When an As_Ta center in cubic perovskite potassium tantalate (25% As) is calculated with revTPSS, the photon energy at which the absorption coefficient reaches 10 μm⁻¹ is 3.418 eV, the reflectance at 589 nm is 17.93 %, the index of refraction n for 589 nm light is 2.469, the k (589 nm) is 0.000, the index of refraction n for 193 nm light is 1.141 and the k (193 nm) is 0.971.
When tetragonal FeNi3 (space group No. 123) is calculated with r2SCAN meta-GGA, the N(E) within ~0.2 eV of E_F is 0.993 states/eV per atom, the average Fermi velocity is 3.159 10⁵ m/s, the spin polarisation of the electronic states near the Fermi level is -70.26 % and the highest spin magnetic moment among all atomic sites is 2.968 μB. Experimentally, FeNi3 (Cu3Au type (L1_2), Pm-3m) has an ordered moment of 2.97 μB (for Fe, 298 K, neutron diffraction and magnetization).
When the (110) surface of HfNb2CN2 (space group I4mm) (4.4 Å film) is calculated with HSE06 hybrid DFT, the N(E) within ~0.2 eV of E_F is 0.337 states/eV per atom.
We ran HSE06 hybrid DFT on a Ga_Li center in cubic BaLi3Nb4O12 (space group No. 204) (1 in 6) and found that its N(E) within ~0.4 eV of E_F is 0.125 states/eV per atom.
When a sheet of WMoSSe3 (space group Pm) (2 layers) is calculated with r2SCAN+D3(BJ) (remark: doubtful), the CBM depth below vacuum is 4.39 eV.
When monoclinic Cl2F2HNa5 (space group No. 12) is calculated with OFR2 (remark: doubtful: it includes the strain energy of another functional's geometry), the heat of formation is -1.84 eV/atom.
When cubic BIr6ScY (space group No. 216) is calculated with HSE06 hybrid DFT, the heat of formation is -0.84 eV/atom.
When a Co_Sn center in zeta′-Au5Sn (1 in 4) is calculated with DFT-LDA (remark: doubtful), the N(E) within ~0.4 eV of E_F is 0.473 states/eV per atom.
We ran DFT (PBEsol) on rhombohedral AgNiPd3Sn (space group No. 160) and found that its mean atomic volume is 15.8 Å3/atom.
We ran HSE06 hybrid DFT on orthorhombic Bi4La3Y (space group No. 65) and found that its N(E) within ~0.4 eV of E_F is 0.097 states/eV per atom.
We ran DFT (PBEsol) on tetragonal AgCuW (space group No. 107) and found that its N(E) within ~0.2 eV of E_F is 0.599 states/eV per atom, its average Fermi velocity is 5.087 10⁵ m/s, its polycrystalline shear modulus in the Voigt-Reuss-Hill approximation is 67.36 GPa, its Young's modulus (Voigt–Reuss–Hill average) is 181.3 GPa, its stiffness matrix element C11 is 324.6 GPa and its stiffness matrix element C12 is 124.3 GPa.
We ran optB86b-vdW on a Ge_C center (site 3 of 3) in rhombohedral C5Ti8 (space group No. 166) (1 in 10) (remark: doubtful: it includes the strain energy of another functional's geometry) and found that its substitution energy E_sub is 4.05 eV.
When orthorhombic Pd3Pt4 (space group No. 71) is calculated with EAM (force field), the bulk elastic modulus is 273 GPa.
When monoclinic CdO6Zn5 (space group No. 8) is calculated with MACE-MPA-0+D3(BJ) (machine-learned potential), the heat of formation is -1.49 eV/atom.
When an Al_Ge center in cubic Cr3Ge (space group No. 223) (1 in 8) is calculated with PBEsol+DMFT, the largest lasting magnetic moment of any d shell in the paramagnetic regime is 0.197 μB and the largest equal-time local magnetic moment of any d shell is 1.963 μB.
We ran r2SCAN+rVV10 on a Sn_V center in orthorhombic magnesium orthovanadate (Mg3V2O8) (space group No. 64) (1 in 4) and found that its substitution energy E_sub is 6.03 eV.
When tetragonal Cu4Pt5W (space group No. 123) is calculated with DFT (PBEsol) (remark: without LO-TO splitting), the top zone-centre optical mode is 238 cm⁻¹.
When the (001) surface of CsClF2 (space group Pnnm) (9.7 Å film) is calculated with r2SCAN+D3(BJ)-ATM, the CBM depth below vacuum is 2.73 eV.
We ran r2SCAN meta-GGA on a neutral V_C center in monoclinic CSi5Sn2 (space group No. 6) (32-atom cell) and found that its N(E) within ~0.4 eV of E_F is 0.190 states/eV per atom.
When the (10-11) surface of Au7Ag6 (space group R-3m) (4.6 Å film) is calculated with r2SCAN meta-GGA (remark: doubtful: the k-mesh, or the interpolation on it, may be too coarse), the N(E) within ~0.2 eV of E_F is 0.234 states/eV per atom.
When a (10-11)-oriented rhombohedral CCr2Pd2 surface (space group No. 166) (4.8 Å film) is calculated with HSEsol (remark: doubtful), the electron work function is 4.53 eV.
When a (010)-oriented orthorhombic AlIn4P2Sb3 surface (space group No. 44) (4.4 Å film) is calculated with DFT (PBEsol), the CBM depth below vacuum is 4.14 eV.
We ran HISS on a (111)-oriented cubic In2OTi6 surface (space group No. 225) (14.3 Å film) (remark: doubtful: it includes the strain energy of another functional's geometry) and found that its surface energy γ is 2.23 J/m^2.
When a (110)-oriented monoclinic AlMg3Zn surface (space group No. 12) (16.7 Å film) is calculated with HSE06 hybrid DFT, the calculated VBM–CBM gap is 0.00 eV.